DFT results

* GeLi2Se3 [Cmc2_1]: HSE06 with spin-orbit coupling HSE06 spin-splitting energy ΔE at the CBM 9 meV, HSE06+SOC band gap 2.50 eV, single-axis spin fraction at the valence band edge in HSE06 99 %, VBM spin splitting (HSE06) 14 meV, HSE06 valence-band-edge Rashba constant 0.22 eV Å, HSE06+SOC band gap indirectness (E_dir − E_g) 0.31 eV
* Ba2ClH2I [P4mm]: HSE06 with spin-orbit coupling HSE06 spin-splitting energy ΔE at the CBM 0.000 meV, HSE06+SOC band gap 4.16 eV, single-axis spin fraction at the valence band edge in HSE06 50 %, VBM spin splitting (HSE06) 29 meV, HSE06 conduction-band-edge Rashba constant 0.01 eV Å, HSE06 valence-band-edge Rashba constant 0.23 eV Å
* F4GaH4N [I4/mcm]: HSE06 with spin-orbit coupling HSE06 spin-splitting energy ΔE at the CBM 0.000 meV, HSE06+SOC band gap 7.81 eV, VBM spin splitting (HSE06) 0.000 meV, HSE06 conduction-band-edge Rashba constant 0.00 eV Å, HSE06 valence-band-edge Rashba constant 0.00 eV Å, HSE06+SOC band gap indirectness (E_dir − E_g) 0.00 eV